formula  space group  theory  result
copper gold zinc germanide CuAu₄Zn₂Ge  R3̄m, No. 166  r2SCAN meta-GGA  mean net atomic charge of Cu from Bader analysis 0.36 e; mean net atomic charge of Au from Bader analysis -0.51 e; mean net atomic charge of Zn from Bader analysis 0.66 e; mean net atomic charge of Ge from Bader analysis 0.37 e
K4YPu3O12  I4/mmm  r2SCAN meta-GGA  total spin moment M_spin with spin–orbit coupling (SOC) 4.71 μB per formula unit